Computed values

HSE06 hybrid DFT run on Y6CN2O3 (C2/m) finished: computed band gap = 0.0 eV
MS-B86bl run on monoclinic Ag4CdCaS4 (C2/m) finished: computed band gap = 0.2 eV
HSE06 hybrid DFT run on triclinic GaAlIn4P4Sb2 (P1) finished: computed band gap = 0.9 eV
DD-r2SCANH run on orthorhombic ordered AlAs0.2Sb0.8 (Imm2) finished: computed band gap = 1.6 eV
HSE06 hybrid DFT run on orthorhombic PtAuRuTi (Pmmm) finished: computed band gap = 0.0 eV
r2SCAN+D3(BJ) run on monoclinic ordered InSe0.5S0.5 (Cm) finished: computed band gap = 1.5 eV
DD-RSH-CAM run on monoclinic BiAcRb2S4 (P2/m), under 4 GPa pressure finished: computed band gap = 3.2 eV
r2SCAN+SOC run on monoclinic Hg2Zn3CdS5Se (Cm) finished: computed band gap = 0.8 eV